DFT results

| Crystal | Space group | System | Functional | Direction-averaged hole mass mh (harmonic mean) [m0] |
|---|---|---|---|---|
| Bi4Sb2S9 | - | sheet | DFT-PBE | 1.227 |
| Pb2AlTaO6 | P4/mmm, No. 123 | - | DFT-PBEsol | 0.472 |